DFT results

Task: estimate the PBE result for monoclinic Ni3Sn4 in C2/m, monoclinic (6 GPa).
Answer: theoretical band gap 0.0 eV
Experimentally, Ni3Sn4 (C2/m) at ambient pressure has a band gap of 0 eV (metallic, no gap).

Q: What does PBE give for tetragonal ordered Ba0.5Sr0.5HfO3 in P4/mmm, tetragonal (sheared by +4.5% between the [001] and [110] axes)?
A: The theoretical smallest direct gap is 3.658 eV.

Task: estimate the PBE result for trigonal Ti3S5Se in P3m1, trigonal (remark: doubtful: it includes the strain energy of another functional's geometry).
Answer: formation energy -1.3 eV/atom

Q: What does PBEsol give for cubic Sr2CuSbO6 in Fm-3m, cubic (uniaxial strain ∥ [001]: +2%)?
A: The magnetic moment is 0.0 μB/atom.

Q: What does PBE give for a sheet of MoReTe4?
A: The work function is 4.4 eV.

Task: estimate the PBE result for orthorhombic NaFeMnO4 in Imma, orthorhombic (uniaxial strain ∥ [001]: -0.75%).
Answer: volume 11 Å³/atom

Q: What does PBE give for hexagonal WVS2Te2 in P-6m2, hexagonal?
A: The magnetic moment is 0.2 μB/atom.

Task: estimate the MS2 result for ScGa2AlO6 in R3 (remark: doubtful: it includes the strain energy of another functional's geometry).
Answer: formation energy -2.6 eV/atom

Task: estimate the PET-OMat-S+D3(BJ) (machine-learned potential) result for rhombohedral Y2Sc3In2N7 in R3m, rhombohedral ((0001) in-plane biaxial strain of -1%).
Answer: volume 12 Å³/atom

Task: estimate the HSE06@PBE result for rhombohedral InAlO3 in R3c, rhombohedral (uniaxial strain ∥ [1-100]: -0.75%).
Answer: theoretical smallest direct gap 4.051 eV

Q: What does AM05 give for Pd4GeSi in Pmn21 (on the lattice of Ni4GeSi)?
A: The density of states within about 0.4 eV of the Fermi level is 0.249 states/eV per atom.

Task: estimate the PBE result for SnPb3Se3Te in Pm (remark: doubtful: it includes the strain energy of another functional's geometry).
Answer: formation energy -0.5 eV/atom

Q: What does LAK give for monoclinic AgIn4AuSn4 in C2, monoclinic?
A: The density of states within about 0.2 eV of the Fermi level is 0.375 states/eV per atom.

Task: estimate the PBEsol result for trigonal ordered W0.5Mo0.5N in P-3m1, trigonal (remark: doubtful: the cells may differ in a second way, such as a distortion that only some of them made, so their differences needn't come from the stated change).
Answer: density of states within about 0.4 eV of the Fermi level 0.459 states/eV per atom and energy relative to the Cm order 9.421 meV/atom

Q: What does LAK give for Au3Cu3Sn2 in R-3m?
A: The density of states within about 0.2 eV of the Fermi level is 0.255 states/eV per atom.

Task: estimate the PET-MAD-S 1.6 (machine-learned potential) result for trigonal PdPtSbPb in P3m1, trigonal.
Answer: formation energy -0.4 eV/atom